| Formula | Case | Theory | Remark | Shortest distance from N to F [Å] | Mean change in the bond vectors far from the dopants [Å] |
|---|---|---|---|---|---|
| a free-standing (001) film of 6 cation layers cut from monoclinic (P21/c) ZrO2 | 2×1 cell, bare, doped with 1 N for O and 1 F for O per 54 Å² cell, dopants in the outermost cation layer | r2SCAN+rVV10 | not checked against measurements | 4.04 | 0.00 |